Computed values

According to PBEsol ΔSCF on r2SCAN geometries, C on Si's site next to S on C's site in 4H-SiC (space group P63mc) (4H polytype, charge 0, on the C site with 4 Si at 1.88 to 1.90 Å and the Si site with 4 C at 1.88 to 1.89 Å, atom: S with 3 Si at 2.13 to 2.14 Å and 1 C at 2.65 Å, part of the defect) (remark: such values missed their lab check, which had only other elements) has a S 2p core-level binding energy shift relative to substitutional S on the C site in charge state +2 of -1.71 eV.
At the r2SCAN ΔSCF level, substitutional Au on the Zn site (Au$_\text{Zn}$) in zinc-blende ZnS (space group F$\bar{4}$3m) (charge -1, atom: S with 3 Zn at 2.28 Å and 1 Au at 2.48 Å, 2.5 Å from the defect) (remark: such values missed their lab check, which had only other elements) shows an E$_{B}$(S 2p) − E$_{B}$(S 2p, perfect crystal) of -0.76 eV, an initial-state S 2p binding-energy shift with respect to the pristine crystal of -0.66 eV and a final-state relaxation contribution to the S 2p BE shift from the perfect-lattice value of -0.10 eV.
At the r2SCAN ΔSCF level, S on O's site next to a vacancy of O in monoclinic HfO2 (space group P21/c) (charge -2, on the O site with 3 Hf at 2.04 to 2.14 Å, atom: S with 4 Hf at 2.39 to 2.50 Å and 6 O at 2.54 to 3.04 Å, part of the defect) (remark: such values missed their lab check, which had only other elements) shows a S 2p core-level binding energy shift relative to substitutional S on the O site in charge state 0 of -0.33 eV, an initial-state contribution to the S 2p core-level shift relative to substitutional S on the O site in charge state 0 of -0.13 eV and a final-state component of the S 2p CLS (vs. S_O with q = 0) of -0.20 eV.